According to transition-state theory on optB88-vdW//r2SCAN+rVV10, the reaction [C2H3O2]* + Ru(dmpd)2 → dmpd* + [C2H3O2]Ru(dmpd) (Ru(dmpd)2 = bis(2,4-dimethylpentadienyl)ruthenium) at a full inhibitor layer of acetic acid (bound by AcOH + OH* → C2H3O2* + H2O; 0.7 per nm²) on methylated amorphous SiO2 (a model of SiOCH), with 2.8 Si-CH3 and 1.4 OH per nm² (1.45 nm² cell, gas at 10 Pa) (remark: not checked against measurements; a higher saddle may lie on the way; a spectator ligand has slipped on or left its metal; from a constrained structure, not a true saddle; one patch of a glass that a learned potential made; the slab may have a lower form; with estimated vibrations) has a log k (base 10, k in s⁻¹) for the surface reaction from the adsorbed state at 250 °C of -19.5.
At the transition-state theory on rev-vdW-DF2//r2SCAN+rVV10 level, the reaction [C5HF6O2]* + Hf(NMe2)4 → NMe2* + [C5HF6O2]Hf(NMe2)3 (Hf(NMe2)4 = tetrakis(dimethylamido)hafnium) at a full inhibitor layer of hexafluoroacetylacetone (enol) (bound by Hhfac + NH2* → C5HO2F6* + NH3; 1.7 per nm²), less one molecule per cell, on amorphous Si3N4 film surface with NH2 and NH site densities of 4.3 and 4.3 nm⁻², respectively (lateral cell area 1.16 nm², under 10 Pa of gas) (remark: not checked against measurements; from a constrained structure, not a true saddle; its edge-sharing tetrahedra may be unusually reactive; one patch of a glass that a learned potential made; the slab has a lower form; with estimated vibrations) shows a log k (base 10, k in s⁻¹) for the surface reaction from the adsorbed state at 250 °C of -13.4.